Simulation summary

ωB97M-V//r2SCAN+rVV10 run on amorphous SiO2 with 4.1 OH per nm², reaction O-H* + GeH4 → O-GeH3* + H2, 1.45 nm² cell (remark: r2SCAN+rVV10 missed its lab check on barriers; one patch of a glass that a learned potential made; the slab has a lower form) finished: TS energy relative to separated reactants = 1.44 eV